First-principles data

compound, system, theory, remark, result
"ZrO₂:Gd (Pca2₁, 12.5% cation-site substitution, 3.12% of O sites vacant for charge balance)", "(001) film at +2% biaxial strain, one quasi-random Zr28Gd4O62 cell, single domain, axis 1 the long one and 3 along the polarization as counted from fluorite", DFT (LDA), not checked against measurements; a more distorted form of the stress-free polar phase is lower, piezoelectric tensor component e33 -1.86 C/m²; piezoelectric tensor component e31 -1.03 C/m²; piezoelectric tensor component e32 -1.21 C/m²; piezoelectric tensor component e15 -0.13 C/m²; piezoelectric tensor component e24 0.69 C/m²
Be-Ge co-doped wurtzite GaN with 4.17% Be and 4.17% Ge on the cation sites, "stress-free, one quasi-random Ga44Be2Ge2N48 cell, single domain", DFT-r2SCAN, not checked against measurements, "piezoelectric tensor component e33 0.68 C/m²; piezoelectric tensor component e31 -0.38 C/m²; piezoelectric tensor component e15 -0.26 C/m²; e31,eff of a substrate-clamped thin film -0.54 C/m²"
"Hf₀.₅Zr₀.₅O₂:(Ca,Ta) in the polar Pca2₁ phase, on 3.12% and 6.25% of cation sites respectively", "stress-free, one quasi-random Zr15Hf14Ta2CaO64 cell, single domain, axis 1 the long one and 3 along the polarization as counted from fluorite", DFT-PBEsol, not checked against measurements, piezoelectric tensor component e33 -1.38 C/m²; piezoelectric tensor component e31 -1.60 C/m²; piezoelectric tensor component e32 -1.56 C/m²; piezoelectric tensor component e15 -0.22 C/m²; piezoelectric tensor component e24 0.77 C/m²
Zn-Ge co-doped wurtzite GaN with 25% Zn and 25% Ge on the cation sites, "stress-free, one quasi-random Ga24Zn12Ge12N48 cell, single domain", DFT-HSE06, not checked against measurements, "piezoelectric tensor component e33 0.67 C/m²; piezoelectric tensor component e31 -0.35 C/m²; piezoelectric tensor component e15 -0.26 C/m²; e31,eff of a substrate-clamped thin film -0.52 C/m²"
polar orthorhombic (Pca21) HfO2 with Ca on 6.25% of the cation sites and Ta on 12.5% of the cation sites, "stress-free, one quasi-random Hf26Ta4Ca2O64 cell, single domain, axis 1 the long one and 3 along the polarization as counted from fluorite", DFT-HSE06, not checked against measurements, piezoelectric tensor component e33 -1.27 C/m²; piezoelectric tensor component e31 -2.17 C/m²; piezoelectric tensor component e32 -1.46 C/m²; piezoelectric tensor component e15 -0.25 C/m²; piezoelectric tensor component e24 0.78 C/m²
"HfO₂:Ag (Pca2₁, 6.25% cation-site substitution, 4.69% of O sites vacant for charge balance)", "stress-free, one quasi-random Hf30Ag2O61 cell, single domain, axis 1 the long one and 3 along the polarization as counted from fluorite", DFT-r2SCAN, not checked against measurements, piezoelectric tensor component e33 -0.70 C/m²; piezoelectric tensor component e31 -0.61 C/m²; piezoelectric tensor component e32 -1.28 C/m²; piezoelectric tensor component e15 0.11 C/m²; piezoelectric tensor component e24 0.71 C/m²
"Ca-substituted polar orthorhombic HfO₂ with Ca on 3.12% of cation sites, having compensating vacancies on 1.56% and uncompensated vacancies on 1.56% of its O sites", "stress-free, one quasi-random Hf31CaO62 cell, single domain, axis 1 the long one and 3 along the polarization as counted from fluorite", DFT (LDA), not checked against measurements, piezoelectric tensor component e33 -1.47 C/m²; piezoelectric tensor component e31 -0.96 C/m²; piezoelectric tensor component e32 -1.28 C/m²; piezoelectric tensor component e15 -0.10 C/m²; piezoelectric tensor component e24 0.71 C/m²
"HfO₂:(Al,V) in the polar Pca2₁ phase, on 9.38% and 9.38% of cation sites respectively", "stress-free, one quasi-random Hf26Al3V3O64 cell, single domain, axis 1 the long one and 3 along the polarization as counted from fluorite", DFT-PBEsol, not checked against measurements; functionals disagree widely, piezoelectric tensor component e33 -0.11 C/m²
polar orthorhombic (Pca21) ZrO2 with Tm on 6.25% of the cation sites and compensating vacancies on 1.56% of the O sites, "stress-free, one quasi-random Zr30Tm2O63 cell, single domain, axis 1 the long one and 3 along the polarization as counted from fluorite", DFT (LDA), not checked against measurements, piezoelectric tensor component e33 -1.59 C/m²; piezoelectric tensor component e31 -0.71 C/m²; piezoelectric tensor component e32 -1.60 C/m²; piezoelectric tensor component e15 -0.08 C/m²; piezoelectric tensor component e24 0.78 C/m²
polar orthorhombic (Pca21) ZrO2 with Sc on 6.25% of the cation sites and W on 3.12% of the cation sites, "stress-free, one quasi-random Zr29Sc2WO64 cell, single domain, axis 1 the long one and 3 along the polarization as counted from fluorite", DFT-PBEsol, not checked against measurements, piezoelectric tensor component e33 -1.66 C/m²; piezoelectric tensor component e31 -1.91 C/m²; piezoelectric tensor component e32 -1.88 C/m²; piezoelectric tensor component e15 -0.31 C/m²; piezoelectric tensor component e24 0.76 C/m²
"Hf₀.₅Zr₀.₅O₂:(Sc,Mo) in the polar Pca2₁ phase, on 12.5% and 6.25% of cation sites respectively", "stress-free, one quasi-random Hf13Zr13Sc4Mo2O64 cell, single domain, axis 1 the long one and 3 along the polarization as counted from fluorite", r²SCAN+rVV10, not checked against measurements, piezoelectric tensor component e33 -1.80 C/m²; piezoelectric tensor component e31 -2.36 C/m²; piezoelectric tensor component e32 -1.92 C/m²; piezoelectric tensor component e15 -0.42 C/m²; piezoelectric tensor component e24 0.64 C/m²
"wurtzite ZnO doped with Y (4.17% of cation sites), charge-compensated by cation vacancies (2.08% of cation sites)", "stress-free, one quasi-random Zn45Y2O48 cell, single domain", r²SCAN+rVV10, not checked against measurements, "piezoelectric tensor component e33 1.41 C/m²; piezoelectric tensor component e31 -0.53 C/m²; piezoelectric tensor component e15 -0.46 C/m²; e31,eff of a substrate-clamped thin film -1.24 C/m²"